Relaxed structures from a DFT study of a vacancy of Sn beside an adatom of H in free-standing monolayer 1T-SnS2

They can include metastable forms and reference structures, such as a clean host or a free molecule. Learned potentials proposed many of the starting structures, and made any amorphous part.

A slab (HS72Sn35, charge +2, net moment 1 μB), relaxed in r2SCAN+rVV10:
108
Lattice="21.931 0 0 -10.9655 18.9928 0 0 0 19" pbc="T T F"
S 1.951 1.126 7.364
S 5.621 1.069 7.595
S 3.736 4.333 7.595
S 9.205 1.05 7.836
S -0.208 4.188 7.828
S 7.36 4.25 7.772
S 1.81 7.418 7.811
S 5.512 7.446 7.836
S -7.443 16.719 7.833
S -3.636 16.851 7.813
S 10.999 4.224 7.899
S -1.868 7.385 7.925
S 9.158 7.414 7.9
S 12.798 7.389 7.942
S 16.435 7.384 7.949
S -3.661 10.549 7.94
S -0.001 10.569 7.914
S 3.679 10.597 7.927
S -5.505 13.683 7.928
S -1.813 13.708 7.915
S 0.051 16.881 7.927
S 12.867 1.049 7.978
S 14.641 4.201 7.989
S 18.228 4.204 7.999
S 14.611 10.543 7.951
S 7.343 10.619 7.978
S 10.959 10.579 7.99
S 1.869 13.741 7.972
S 12.755 13.685 8.003
S 5.54 13.788 8.073
S 3.746 16.897 8.073
S 16.605 1.019 8.178
S 9.185 13.87 8.179
S 7.455 16.966 8.325
S 20.557 0.833 8.658
S 10.997 17.386 8.659
Sn 3.647 0.081 8.791
Sn 1.892 3.118 8.789
Sn 5.486 3.167 9.118
Sn 7.308 0.005 9.222
Sn 3.658 6.326 9.221
Sn 9.128 3.162 9.298
Sn 7.303 6.324 9.298
Sn 0.032 6.362 9.295
Sn 1.84 9.511 9.349
Sn -5.439 15.84 9.298
Sn 10.962 0.003 9.38
Sn 12.768 3.166 9.425
Sn 10.95 6.322 9.382
Sn 14.598 6.334 9.429
Sn -3.69 6.399 9.436
Sn -5.479 9.499 9.416
Sn -1.812 9.515 9.394
Sn 5.483 9.491 9.38
Sn 9.126 9.474 9.426
Sn 12.784 9.475 9.43
Sn -7.27 12.598 9.439
Sn -3.632 12.666 9.395
Sn 0.016 12.671 9.403
Sn -1.809 15.831 9.35
Sn 14.61 0.003 9.527
Sn 16.393 3.175 9.526
Sn -1.939 3.406 9.536
Sn 10.945 12.609 9.529
Sn 3.662 12.665 9.459
Sn 7.307 12.651 9.528
Sn -8.987 15.611 9.542
Sn 1.834 15.831 9.459
Sn 5.477 15.824 9.624
Sn 18.263 -0.001 9.867
Sn 9.129 15.816 9.868
S -0.289 1.578 10.251
S -9.747 17.954 10.251
S 3.513 2.029 10.438
S 1.803 5.068 10.561
S -5.675 18.021 10.563
S 7.217 2.103 10.678
S 5.429 5.199 10.677
S 10.907 2.112 10.837
S 9.092 5.249 10.793
S 0.033 8.419 10.815
S 3.629 8.363 10.781
S 7.282 8.39 10.837
S -3.658 14.812 10.817
S -1.908 17.954 10.782
S 12.768 5.278 10.88
S 16.45 5.316 10.923
S -1.778 5.397 10.938
S 10.955 8.418 10.881
S 14.626 8.444 10.889
S -3.642 8.471 10.893
S -5.45 11.603 10.895
S -1.816 11.613 10.868
S 1.821 11.583 10.872
S 5.458 11.552 10.92
S 12.829 11.588 10.925
S -7.18 14.755 10.942
S -0.024 14.778 10.872
S 1.769 17.943 10.92
S 14.578 2.128 10.967
S 9.131 11.56 10.968
S 3.617 14.75 10.982
S 18.307 2.244 11.06
S 7.256 14.681 11.129
S 11.095 14.733 11.064
S 5.379 17.937 11.129
H 9.945 18.391 11.442
S 8.781 17.73 11.636

A slab (HS72Sn35, charge +2, net moment 1 μB), relaxed in r2SCAN+rVV10:
108
Lattice="21.931 0 0 -10.9655 18.9928 0 0 0 19" pbc="T T F"
S 1.963 1.135 7.056
S 5.617 1.067 7.31
S 3.734 4.334 7.309
S 9.206 1.054 7.548
S -0.202 4.199 7.528
S 7.361 4.25 7.487
S 1.817 7.424 7.521
S 5.516 7.446 7.549
S -7.43 16.718 7.525
S -3.629 16.855 7.52
S 11.001 4.228 7.616
S -1.864 7.39 7.636
S 9.162 7.413 7.616
S 0.006 10.574 7.624
S 3.687 10.6 7.639
S -5.497 13.683 7.634
S -1.805 13.711 7.624
S 0.058 16.886 7.638
S 12.867 1.056 7.686
S 14.644 4.207 7.702
S 18.237 4.208 7.709
S 12.802 7.391 7.661
S 16.44 7.386 7.665
S 14.617 10.543 7.664
S -3.655 10.551 7.651
S 7.348 10.615 7.687
S 10.965 10.577 7.702
S 1.878 13.746 7.683
S 12.762 13.686 7.705
S 5.55 13.791 7.78
S 3.753 16.903 7.779
S 16.601 1.025 7.874
S 9.188 13.865 7.874
S 7.463 16.969 8.012
S 20.565 0.834 8.337
S 11.011 17.391 8.337
Sn 3.633 0.075 8.503
Sn 1.885 3.113 8.501
Sn 5.481 3.164 8.83
Sn 7.306 0.007 8.931
Sn 3.66 6.325 8.932
Sn 9.128 3.164 9.013
Sn 7.304 6.323 9.014
Sn 0.038 6.367 9.002
Sn -5.434 15.842 9.001
Sn 10.963 0.007 9.091
Sn 12.771 3.171 9.138
Sn 10.953 6.324 9.101
Sn 14.603 6.338 9.147
Sn -3.685 6.401 9.149
Sn -5.473 9.502 9.13
Sn -1.806 9.519 9.104
Sn 1.847 9.515 9.06
Sn 5.488 9.492 9.092
Sn 9.132 9.474 9.139
Sn 12.79 9.478 9.146
Sn -7.264 12.601 9.147
Sn -3.626 12.669 9.104
Sn 0.022 12.675 9.113
Sn -1.803 15.835 9.059
Sn 14.612 0.012 9.229
Sn 16.401 3.18 9.233
Sn -1.925 3.412 9.244
Sn 7.317 12.649 9.229
Sn 10.954 12.613 9.231
Sn 3.67 12.669 9.169
Sn -8.975 15.619 9.237
Sn 1.841 15.836 9.168
Sn 5.489 15.831 9.32
Sn 18.274 0.009 9.544
Sn 9.144 15.821 9.546
S -0.292 1.575 9.94
S -9.741 17.956 9.939
S 3.508 2.027 10.149
S 1.801 5.07 10.271
S -5.676 18.018 10.271
S 7.216 2.103 10.39
S 5.429 5.198 10.391
S 9.094 5.25 10.51
S 0.039 8.424 10.524
S 3.633 8.366 10.492
S -3.652 14.815 10.523
S -1.904 17.956 10.491
S 10.911 2.113 10.55
S 12.773 5.279 10.597
S 16.457 5.317 10.636
S -1.771 5.402 10.648
S 7.286 8.393 10.551
S 10.959 8.422 10.598
S 14.632 8.448 10.605
S -3.635 8.474 10.606
S -5.445 11.608 10.605
S -1.809 11.618 10.577
S 1.829 11.589 10.582
S 5.468 11.56 10.629
S 12.834 11.593 10.634
S -7.176 14.759 10.644
S -0.015 14.783 10.581
S 1.78 17.948 10.628
S 14.585 2.129 10.674
S 9.137 11.566 10.675
S 3.633 14.76 10.687
S 18.31 2.244 10.755
S 7.278 14.698 10.825
S 11.101 14.736 10.752
S 5.404 17.946 10.825
S 8.984 17.848 11.232
H 7.992 17.275 11.944

A slab (HS72Sn35, charge +2, net moment 1 μB), relaxed in r2SCAN+rVV10:
108
Lattice="21.931 0 0 -10.9655 18.9928 0 0 0 19" pbc="T T F"
S 5.685 1.107 7.144
S 1.88 1.068 7.232
S 3.812 4.353 7.156
S 7.416 4.282 7.337
S 9.225 1.054 7.394
S -0.082 4.114 7.39
S 1.82 7.386 7.405
S 5.534 7.463 7.42
S -7.416 16.819 7.414
S -3.636 16.855 7.389
S 12.837 1.043 7.524
S 11.016 4.24 7.465
S 14.621 4.205 7.54
S 18.159 4.211 7.461
S -1.857 7.345 7.476
S 9.178 7.437 7.486
S 12.8 7.404 7.515
S 16.431 7.386 7.509
S -3.67 10.533 7.518
S -0.009 10.536 7.501
S 14.604 10.55 7.524
S 3.666 10.576 7.527
S -5.524 13.694 7.493
S -1.831 13.69 7.494
S 12.701 13.659 7.506
S 0.037 16.861 7.494
S 7.341 10.624 7.582
S 10.948 10.592 7.586
S 1.849 13.707 7.556
S 3.727 16.863 7.625
S 16.498 1.006 7.673
S 5.526 13.76 7.677
S 9.162 13.877 7.819
S 7.483 16.884 7.92
S 20.246 0.908 8.055
Sn 3.81 0.15 8.41
Sn 2.03 3.191 8.412
S 11.178 17.503 8.564
Sn 5.583 3.219 8.697
Sn 7.369 0.01 8.791
Sn 19.911 3.165 8.827
Sn 3.692 6.351 8.806
Sn 9.177 3.175 8.868
Sn 0.016 6.274 8.855
Sn 7.34 6.354 8.884
Sn 1.823 9.474 8.945
Sn 12.824 15.62 8.921
Sn -5.46 15.85 8.864
Sn -1.817 15.815 8.926
Sn 0.012 18.986 8.94
Sn 12.78 3.164 8.986
Sn 10.974 6.334 8.966
Sn 14.609 6.332 8.989
Sn 18.252 6.324 8.959
Sn -1.819 9.467 8.966
Sn 5.482 9.496 8.977
Sn 9.132 9.484 9.029
Sn 12.789 9.484 9.007
Sn 16.452 9.479 8.989
Sn -0.002 12.642 8.988
Sn 14.642 12.616 8.99
Sn -3.646 12.651 8.971
Sn 1.821 15.812 9.022
Sn 16.377 3.155 9.064
Sn 3.64 12.646 9.055
Sn 7.286 12.639 9.145
Sn 10.918 12.61 9.136
Sn 3.629 18.99 9.058
Sn 5.459 15.823 9.194
Sn 18.258 0.054 9.296
Sn 9.06 15.794 9.574
S 3.697 2.112 10.055
S 7.285 2.114 10.247
S 1.858 5.068 10.163
S -5.615 18.043 10.157
S 5.481 5.235 10.259
S 10.925 2.108 10.404
S -1.758 5.144 10.355
S 9.12 5.26 10.373
S 12.781 5.281 10.45
S 0.013 8.345 10.385
S -3.631 8.404 10.444
S 3.635 8.357 10.38
S 7.293 8.399 10.435
S -1.835 11.582 10.441
S -3.692 14.809 10.386
S -0.042 14.761 10.446
S -7.309 14.853 10.424
S -1.888 17.947 10.356
S -9.939 18.313 10.411
S 14.559 2.121 10.517
S 16.449 5.301 10.462
S 10.971 8.43 10.471
S 14.628 8.447 10.462
S 5.438 11.537 10.529
S -5.474 11.617 10.458
S 1.797 11.553 10.463
S 12.831 11.617 10.496
S 1.769 17.931 10.475
S 18.226 2.234 10.597
S 9.121 11.555 10.585
S 3.592 14.742 10.558
S 5.382 17.951 10.634
S 0.636 1.173 10.737
S 11.08 14.737 10.661
S 7.19 14.651 10.773
S 8.847 17.841 11.157
H 7.823 17.311 11.856

A slab (HS72Sn35, net moment 1 μB), relaxed in r2SCAN+rVV10:
108
Lattice="21.931 0 0 -10.9655 18.9928 0 0 0 19" pbc="T T F"
S 2.041 1.178 7.37
S 5.595 1.058 7.514
S 3.714 4.317 7.514
S 18.147 4.278 7.547
S 12.778 13.575 7.547
S 9.19 1.05 7.608
S -0.011 4.152 7.618
S 10.997 4.233 7.63
S 7.386 4.264 7.553
S 1.818 7.39 7.63
S 5.504 7.434 7.608
S 9.164 7.407 7.631
S -7.376 16.907 7.619
S -3.657 16.872 7.63
S 12.809 1.052 7.652
S 16.46 1.052 7.684
S 14.606 4.224 7.658
S -1.834 7.368 7.664
S 12.803 7.392 7.655
S 16.44 7.404 7.665
S -3.66 10.549 7.694
S -0.012 10.547 7.678
S 10.961 10.537 7.659
S 14.632 10.535 7.665
S 3.645 10.56 7.661
S 7.316 10.567 7.653
S -5.501 13.721 7.665
S -1.837 13.709 7.679
S 1.818 13.712 7.678
S 5.483 13.731 7.674
S 9.141 13.729 7.685
S 0.002 16.869 7.661
S 3.668 16.875 7.674
S 7.359 16.91 7.737
S 20.245 0.985 7.936
S 10.977 17.04 7.936
Sn 3.627 0.149 8.907
Sn 1.943 3.066 8.907
Sn 5.555 3.207 8.947
Sn 19.922 3.181 8.852
Sn 12.717 15.661 8.852
Sn 7.31 0.029 9.057
Sn 10.966 0.001 9.106
Sn 14.62 0 9.122
Sn 9.166 3.169 9.066
Sn 12.787 3.163 9.121
Sn 16.399 3.154 9.132
Sn 0.026 6.274 9.086
Sn 3.68 6.316 9.057
Sn 10.971 6.334 9.114
Sn 14.615 6.334 9.128
Sn 18.262 6.335 9.111
Sn 7.327 6.353 9.067
Sn -1.82 9.482 9.146
Sn 1.825 9.478 9.124
Sn 5.484 9.497 9.106
Sn 9.133 9.492 9.122
Sn 12.793 9.49 9.128
Sn 16.447 9.495 9.149
Sn 10.931 12.624 9.133
Sn 14.618 12.647 9.111
Sn -3.663 12.676 9.147
Sn 3.653 12.662 9.136
Sn 7.31 12.662 9.123
Sn -1.844 15.834 9.124
Sn 1.827 15.826 9.136
Sn 5.503 15.839 9.147
Sn -5.519 15.878 9.087
Sn 18.321 0.042 9.185
Sn -0.006 12.659 9.151
Sn 9.198 15.846 9.186
S 3.846 2.22 10.449
S 7.344 2.146 10.498
S -1.804 5.132 10.496
S 1.836 5.15 10.478
S 5.53 5.286 10.498
S 9.144 5.279 10.545
S -7.423 14.864 10.497
S -5.587 18.008 10.478
S 10.968 2.116 10.57
S 14.601 2.112 10.605
S 18.265 2.188 10.592
S 12.794 5.279 10.588
S 16.45 5.279 10.581
S -3.645 8.414 10.609
S 0.002 8.385 10.583
S 3.653 8.403 10.561
S 7.316 8.44 10.571
S 10.969 8.44 10.589
S 14.62 8.44 10.605
S -5.501 11.628 10.609
S -1.838 11.601 10.612
S 1.823 11.589 10.601
S 5.48 11.594 10.589
S 9.13 11.588 10.605
S 12.797 11.606 10.582
S 7.319 14.749 10.609
S 11.027 14.723 10.592
S -3.703 14.802 10.583
S -0.017 14.777 10.601
S 3.656 14.773 10.603
S 1.815 17.941 10.588
S -1.862 17.955 10.561
S 5.467 17.957 10.608
S 0.605 1.485 10.696
S -9.38 18.775 10.696
S 9.024 17.872 10.864
H 8.064 17.319 11.63

A slab (HS72Sn35, net moment 1 μB), relaxed in r2SCAN+rVV10:
108
Lattice="21.931 0 0 -10.9655 18.9928 0 0 0 19" pbc="T T F"
S 2.019 1.166 7.725
S 5.596 1.055 7.827
S 3.711 4.318 7.827
S 9.193 1.046 7.928
S 7.392 4.268 7.863
S 18.146 4.277 7.886
S 5.503 7.438 7.926
S 12.777 13.577 7.889
S 12.813 1.048 7.983
S 16.463 1.049 8.022
S -0.015 4.149 7.955
S 11.002 4.233 7.953
S 14.609 4.223 7.992
S -1.838 7.368 8.003
S 1.812 7.39 7.959
S 9.167 7.412 7.952
S 12.805 7.393 7.987
S 16.439 7.404 8.004
S -3.664 10.547 8.037
S -0.018 10.546 8.018
S 10.962 10.541 7.993
S 14.631 10.536 8.005
S 3.638 10.559 7.992
S 7.314 10.573 7.982
S -5.505 13.717 8.006
S -1.843 13.705 8.019
S 1.81 13.708 8.016
S 5.475 13.729 8.008
S 9.14 13.733 8.023
S -7.38 16.905 7.958
S -3.66 16.867 7.961
S -0.002 16.864 7.993
S 3.662 16.87 8.009
S 7.352 16.907 8.074
S 20.253 0.982 8.299
S 10.977 17.047 8.299
Sn 3.64 0.152 9.234
Sn 1.951 3.076 9.235
Sn 19.915 3.183 9.197
Sn 12.714 15.656 9.201
Sn 5.562 3.212 9.251
Sn 7.314 0.029 9.376
Sn 10.967 -0.002 9.434
Sn 9.169 3.169 9.382
Sn 0.024 6.273 9.42
Sn 3.682 6.32 9.374
Sn 10.971 6.334 9.439
Sn 7.329 6.356 9.382
Sn 5.482 9.498 9.432
Sn 9.13 9.494 9.45
Sn -5.522 15.877 9.422
Sn 18.313 0.033 9.533
Sn 16.396 3.15 9.471
Sn 12.788 3.16 9.45
Sn 14.613 6.332 9.463
Sn 18.259 6.335 9.45
Sn -1.822 9.481 9.489
Sn 1.823 9.477 9.458
Sn 12.79 9.489 9.464
Sn 16.444 9.494 9.491
Sn 10.926 12.625 9.473
Sn 14.615 12.645 9.453
Sn -3.666 12.674 9.49
Sn -0.009 12.657 9.492
Sn 3.649 12.66 9.472
Sn 7.303 12.666 9.459
Sn -1.847 15.833 9.46
Sn 1.823 15.823 9.472
Sn 5.496 15.835 9.487
Sn 9.185 15.843 9.534
Sn 3.655 18.985 9.459
S 7.343 2.15 10.81
S 3.859 2.228 10.765
S -1.803 5.133 10.836
S 1.844 5.15 10.805
S 5.533 5.285 10.809
S -7.422 14.865 10.84
S -5.584 18.015 10.806
H 9.981 18.422 10.848
S 10.963 2.116 10.895
S 14.595 2.111 10.939
S 18.259 2.186 10.935
S 9.14 5.278 10.863
S 12.789 5.277 10.918
S 16.448 5.277 10.918
S 0.003 8.38 10.919
S 3.654 8.397 10.887
S 7.314 8.436 10.893
S 10.965 8.437 10.918
S 14.615 8.438 10.942
S 1.821 11.584 10.938
S 5.474 11.587 10.921
S 9.124 11.584 10.939
S 12.794 11.605 10.92
S 7.305 14.74 10.949
S 11.021 14.719 10.938
S -3.707 14.805 10.921
S -0.023 14.777 10.939
S 3.647 14.767 10.94
S 1.807 17.941 10.922
S 5.454 17.949 10.948
S -1.867 17.959 10.889
S -3.648 8.412 10.951
S -5.504 11.627 10.953
S -1.841 11.599 10.956
S 0.641 1.506 11.079
S -9.341 18.793 11.075
S 8.872 17.784 11.275

A slab (HS72Sn35, net moment 1 μB), relaxed in r2SCAN+rVV10:
108
Lattice="21.931 0 0 -10.9655 18.9928 0 0 0 19" pbc="T T F"
S 9.148 13.564 7.745
S 16.326 1.141 7.826
S 12.745 1.06 7.944
S 14.592 4.232 7.942
S 9.122 7.345 7.934
S -1.816 7.395 7.926
S 1.824 7.395 7.94
S 5.481 7.378 7.944
S 12.781 7.354 7.925
S 16.445 7.374 7.92
S 7.299 10.51 7.885
S 10.973 10.482 7.877
S 14.633 10.514 7.892
S -3.64 10.559 7.912
S 0.012 10.574 7.926
S 3.663 10.565 7.92
S -5.465 13.724 7.915
S -1.815 13.739 7.941
S 1.84 13.742 7.928
S 5.501 13.727 7.881
S 12.813 13.654 7.857
S 3.665 16.911 7.912
S 7.387 16.928 7.893
S 9.103 1.048 7.994
S 5.456 1.052 8.027
S -0.02 4.195 8.02
S 3.651 4.225 8.008
S 7.284 4.197 7.993
S 10.934 4.203 7.962
S 18.279 4.21 7.972
S -7.343 16.893 7.982
S -3.669 16.899 7.981
S -0.005 16.898 7.966
S 10.994 16.953 8.076
S 1.764 1.089 8.156
S 20.22 0.976 8.275
Sn 9.228 15.622 9.091
Sn 18.152 0.184 9.163
Sn -7.281 12.616 9.346
Sn 7.316 12.622 9.316
Sn 11.001 12.57 9.322
Sn 12.801 15.715 9.344
Sn 5.527 15.849 9.324
Sn 10.935 0.005 9.438
Sn 14.588 0.024 9.373
Sn 12.766 3.17 9.416
Sn 16.424 3.232 9.418
Sn -3.65 6.341 9.388
Sn -0.002 6.328 9.417
Sn 3.65 6.334 9.418
Sn 7.291 6.314 9.43
Sn 10.95 6.312 9.416
Sn 14.611 6.336 9.404
Sn -5.466 9.485 9.37
Sn -1.82 9.501 9.384
Sn 1.829 9.502 9.39
Sn 5.479 9.488 9.384
Sn 9.13 9.457 9.365
Sn 12.802 9.458 9.371
Sn -3.648 12.663 9.387
Sn 0.007 12.672 9.4
Sn 3.667 12.675 9.375
Sn -5.504 15.828 9.417
Sn -1.838 15.832 9.43
Sn 1.839 15.837 9.401
Sn 7.26 0.003 9.475
Sn 3.551 0.063 9.457
Sn 1.821 3.139 9.494
Sn 20.098 3.14 9.507
Sn 5.448 3.165 9.489
Sn 9.108 3.155 9.455
S 7.434 14.836 10.722
S 10.945 18.182 10.664
S 10.961 8.438 10.849
S -3.659 8.456 10.848
S -5.479 11.583 10.837
S 5.516 11.644 10.828
S 9.139 11.59 10.788
S 12.804 11.564 10.817
S -7.314 14.678 10.841
S 10.917 14.662 10.767
S 3.721 14.804 10.829
S 5.61 17.982 10.759
H 0.007 1.196 10.937
S 7.301 2.11 10.944
S 10.962 2.108 10.905
S 14.61 2.108 10.857
S 18.181 2.108 10.897
S -1.873 5.335 10.891
S 1.841 5.338 10.898
S 5.483 5.305 10.92
S 9.133 5.279 10.9
S 12.785 5.276 10.88
S 16.426 5.31 10.882
S 14.622 8.442 10.851
S -0.001 8.467 10.861
S 3.664 8.479 10.865
S 7.311 8.454 10.86
S -1.823 11.613 10.855
S 1.85 11.63 10.852
S -3.665 14.759 10.876
S 0.022 14.777 10.874
S -5.555 17.907 10.913
S -1.84 17.928 10.914
S 1.862 17.939 10.874
S 3.663 2.138 11.003
S -9.094 17.681 11.105
S -0.017 2.55 11.255

A slab (HS72Sn35, net moment 1 μB), relaxed in r2SCAN+rVV10:
108
Lattice="21.931 0 0 -10.9655 18.9928 0 0 0 19" pbc="T T F"
S 12.807 13.523 7.507
S 16.391 1.071 7.636
S 7.316 10.534 7.642
S 10.96 10.498 7.644
S 1.822 13.716 7.649
S 5.485 13.718 7.622
S 9.152 13.697 7.621
S -7.308 16.867 7.627
S 3.653 16.881 7.626
S 7.355 16.887 7.646
S 5.447 1.068 7.745
S 9.106 1.056 7.693
S 12.755 1.061 7.653
S 20.007 1.083 7.666
S 0.067 4.228 7.744
S 3.672 4.23 7.723
S 7.295 4.209 7.715
S 10.951 4.214 7.685
S 14.609 4.224 7.675
S 18.258 4.261 7.669
S -1.83 7.39 7.697
S 1.833 7.395 7.701
S 5.487 7.389 7.679
S 9.134 7.363 7.676
S 12.793 7.364 7.676
S 16.453 7.38 7.694
S -3.657 10.541 7.687
S 14.642 10.503 7.66
S -0.004 10.553 7.676
S 3.653 10.554 7.658
S -5.482 13.705 7.658
S -1.83 13.718 7.665
S -3.657 16.895 7.675
S -0.011 16.881 7.658
S 11.018 16.949 7.785
S 1.485 1.045 8.042
Sn 12.761 15.618 8.785
Sn 14.61 0.008 9.092
Sn 18.291 0.05 9.064
Sn 20.063 3.096 9.063
Sn 12.788 3.159 9.141
Sn 16.437 3.157 9.131
Sn 1.829 9.515 9.143
Sn 5.491 9.518 9.124
Sn 9.135 9.478 9.127
Sn 12.796 9.468 9.128
Sn 10.941 12.607 9.089
Sn 14.634 12.614 9.098
Sn -3.651 12.658 9.135
Sn 0.003 12.668 9.13
Sn 3.664 12.676 9.106
Sn 7.32 12.664 9.077
Sn -5.492 15.827 9.116
Sn -1.828 15.825 9.133
Sn 1.837 15.832 9.105
Sn 5.508 15.84 9.076
Sn 9.206 15.841 9.087
Sn -0.001 18.989 9.132
Sn 3.694 0.019 9.242
Sn 5.497 3.183 9.221
Sn 9.139 3.161 9.168
Sn 7.318 6.335 9.159
Sn 10.967 6.319 9.151
Sn 14.623 6.318 9.152
Sn 18.275 6.312 9.167
Sn -0.017 6.35 9.171
Sn 3.677 6.387 9.169
Sn -1.828 9.5 9.153
Sn 16.452 9.473 9.157
Sn -3.647 18.983 9.177
Sn 1.903 3.319 9.262
S 0.559 0.408 9.806
S 11.036 14.737 10.515
S -7.42 14.822 10.488
S 7.341 14.759 10.537
S 5.487 17.948 10.535
S 10.964 2.101 10.614
S 14.601 2.102 10.594
S 18.232 2.117 10.607
S -1.812 5.228 10.605
S 5.495 5.317 10.644
S 9.14 5.276 10.627
S 12.788 5.267 10.615
S 16.436 5.264 10.62
S -3.65 8.435 10.627
S 10.964 8.437 10.603
S 14.613 8.434 10.616
S 0 8.465 10.624
S 3.674 8.487 10.618
S 7.313 8.457 10.604
S -5.497 11.614 10.604
S -1.826 11.615 10.607
S 1.839 11.627 10.593
S 5.5 11.629 10.57
S 9.135 11.596 10.573
S 12.792 11.597 10.561
S -3.674 14.763 10.591
S 0.008 14.776 10.589
S 3.679 14.784 10.561
S -1.809 17.927 10.613
S 1.839 17.933 10.577
S 7.32 2.102 10.652
S 0.02 2.178 10.717
S 3.666 2.213 10.726
S 1.85 5.383 10.687
S -5.402 17.871 10.669
S 9.015 17.865 10.758
H 8.037 17.297 11.493

A slab (HS72Sn35, charge +1), relaxed in r2SCAN+rVV10:
108
Lattice="21.931 0 0 -10.9655 18.9928 0 0 0 19" pbc="T T F"
S 5.558 1.148 7.459
S 12.794 13.55 7.501
S 9.153 1.067 7.582
S 12.781 1.061 7.612
S 16.417 1.063 7.627
S 3.654 4.228 7.628
S 10.983 4.229 7.617
S 14.63 4.224 7.644
S 7.332 4.254 7.595
S 5.485 7.395 7.629
S 9.148 7.382 7.628
S 12.806 7.37 7.64
S 7.309 10.537 7.626
S 10.96 10.508 7.626
S 14.638 10.505 7.629
S 3.641 10.555 7.641
S -5.507 13.714 7.609
S -1.85 13.718 7.634
S 1.81 13.715 7.634
S 5.476 13.717 7.622
S 9.139 13.694 7.633
S -7.383 16.944 7.605
S -3.68 16.894 7.592
S -0.017 16.883 7.617
S 3.65 16.878 7.615
S 20.048 1.061 7.679
S 0.069 4.194 7.701
S 18.274 4.246 7.653
S -1.828 7.379 7.673
S 1.819 7.39 7.666
S 16.46 7.378 7.666
S -3.663 10.545 7.661
S -0.015 10.553 7.658
S 7.351 16.878 7.654
S 10.982 16.929 7.812
S 1.534 0.903 8.015
Sn 3.833 0.127 8.846
Sn 12.697 15.601 8.836
Sn 7.359 0.011 9.027
Sn -5.506 15.828 9.041
Sn 10.979 0.002 9.073
Sn 14.617 0.006 9.074
Sn 18.298 0.037 9.065
Sn 20.066 3.079 9.057
Sn 5.534 3.231 9.056
Sn 9.166 3.178 9.063
Sn 12.804 3.162 9.096
Sn 16.446 3.153 9.114
Sn -0.015 6.347 9.139
Sn 10.979 6.325 9.104
Sn 14.631 6.317 9.123
Sn 18.277 6.305 9.141
Sn 3.678 6.399 9.111
Sn 7.331 6.352 9.092
Sn -1.833 9.5 9.134
Sn 1.821 9.518 9.124
Sn 5.484 9.52 9.099
Sn 9.133 9.477 9.104
Sn 12.797 9.466 9.103
Sn 16.451 9.47 9.127
Sn 10.922 12.591 9.09
Sn 14.618 12.608 9.062
Sn -3.664 12.663 9.103
Sn -0.007 12.669 9.113
Sn 3.652 12.675 9.098
Sn 7.303 12.655 9.081
Sn -1.832 15.827 9.083
Sn 1.83 15.831 9.086
Sn 5.492 15.836 9.08
Sn 9.169 15.819 9.118
Sn 1.9 3.329 9.194
S 0.63 0.35 9.821
S -7.418 14.858 10.448
S 3.697 2.064 10.501
S 7.302 2.101 10.5
S 10.949 2.104 10.545
S 12.793 11.599 10.543
S 11.008 14.706 10.547
S -3.706 14.808 10.541
S -1.861 17.948 10.535
S 1.815 17.939 10.547
S 5.477 17.945 10.533
S -5.568 17.994 10.46
S 14.602 2.102 10.57
S 18.247 2.108 10.601
S -1.784 5.206 10.577
S 5.491 5.282 10.556
S 9.134 5.263 10.554
S 12.788 5.264 10.575
S 16.445 5.261 10.599
S 1.879 5.359 10.64
S -3.648 8.432 10.602
S 7.304 8.436 10.569
S 10.964 8.429 10.573
S 14.617 8.435 10.589
S 0.001 8.452 10.601
S 3.671 8.472 10.586
S -5.503 11.634 10.569
S -1.844 11.628 10.584
S 1.824 11.624 10.58
S 5.484 11.616 10.563
S 9.122 11.577 10.572
S 7.315 14.746 10.554
S -0.018 14.789 10.561
S 3.656 14.782 10.555
S 0.111 2.153 10.691
S 9.015 17.861 10.766
H 8.049 17.329 11.541
